Calculated properties

## ThGeTe (I4/mmm)
PBEsol results
elastic stiffness coefficient c33: 123.6 GPa
elastic stiffness coefficient c44: 53.98 GPa
highest phonon frequency at q = 0 for the cell used in the calculation: 188.4 cm^-1
Hill-averaged Poisson ratio: 0.261
isotropic aggregate VP: 4.040 km s⁻¹
transverse elastic wave velocity in the polycrystal: 2.296 km s⁻¹

## ordered InP0.5As0.5 (P-4m2)
r2SCAN results
elastic stiffness coefficient c33: 90.13 GPa
elastic stiffness coefficient c44: 41.73 GPa
Hill-averaged Poisson ratio: 0.285
Vickers hardness predicted by an empirical model: 4.756 GPa
isotropic aggregate VP: 4.517 km s⁻¹
transverse elastic wave velocity in the polycrystal: 2.475 km s⁻¹

## Rb4KNaAu2O2 (P4/mmm), 1/1 SL
PBEsol results
elastic stiffness coefficient c33: 47.65 GPa
elastic stiffness coefficient c44: 9.51 GPa
Hill-averaged Poisson ratio: 0.256
isotropic aggregate VP: 2.759 km s⁻¹
transverse elastic wave velocity in the polycrystal: 1.580 km s⁻¹
Debye temperature (elastic): 168.9 K